Calculated properties

According to PBEsol, barium vanadium trisulfide in Pm-3m has a density of states within about 0.2 eV of the Fermi level of 0.550 states/eV per atom, a spin polarisation near the Fermi level of 19.53 % and a largest spin moment on one atom of 0.298 μB. At the r2SCAN level, KTiF2Cl2 in P4/mmm shows a density of states within about 0.2 eV of the Fermi level of 0.359 states/eV per atom, a spin polarisation near the Fermi level of 100 % and a largest spin moment on one atom of 0.904 μB. According to MGGAC, vanadium digermanide in P6_222 (+1% biaxial strain in the (0001) plane) (remark: doubtful: the average over energy may be far from the value at the Fermi level itself, and can even change the other way) has a density of states within about 0.2 eV of the Fermi level of 0.544 states/eV per atom. At the r2SCAN level, CaAu4In2 in I4/mmm (on the lattice of CaAu4Ag2) shows a density of states within about 0.2 eV of the Fermi level of 0.302 states/eV per atom.